DFT results

With r2SCAN meta-GGA, we obtain for cubic Zr2CoRu in Fm-3m a reflectance at 450 nm of 52 %, a reflectance at 550 nm of 48 %, a reflectance at 633 nm of 47 % and a reflectance at 650 nm of 47 %.
Calculations on Mg3Ir in P63cm with r2SCAN meta-GGA yield a reflection dip wavelength λ_dip of 420 nm and a R_min at the reflectivity dip of 54 %.
Calculations on CdZnTeSe in Cc with r2SCAN+rVV10 shifted to the HSE06 gap yield a static index of refraction (electronic only) of 2.62, an ion-clamped dielectric constant of 6.86, a RI at 589 nm of 2.93, a static electronic birefringence of 0.033, a birefringence Δn at 589 nm of 0.041 and an E_onset (direct absorption, α = 1/μm) of 1.88 eV.
With r2SCAN meta-GGA, we obtain for monoclinic Fe4As3 in C2/m a heat of formation of -0.03 eV atom⁻¹.
Calculations on TaCrGe in P-62m with r2SCAN meta-GGA (remark: metallic, and in good metals electrons carry most of the heat) yield a B/G of 1.71, a longitudinal sound velocity of 5.00 km s⁻¹, a S-wave velocity VS of 2.86 km s⁻¹, an average sound velocity of 3.18 km s⁻¹, a Debye temp. of 382 K and a κph,min of 0.97 W/m-K.
With r2SCAN meta-GGA, we obtain for trigonal Y2CBr2 in P-3m1 a band gap Eg neglecting spin-orbit coupling (r2SCAN) of 1.13 eV.
With r2SCAN meta-GGA, we obtain for monoclinic MnCu6Zn in C2/m an elastic stiffness C46 of -4.7 GPa.
Calculations on monoclinic Li4RuSiO6 in C2 with r2SCAN shifted to the HSE06 gap yield a static index of refraction (electronic only) of 2.06, an ion-clamped dielectric constant of 4.24, a RI at 589 nm of 2.36, a static electronic birefringence of 0.185, a birefringence Δn at 589 nm of 0.274 and an E_onset (direct absorption, α = 1/μm) of 2.01 eV.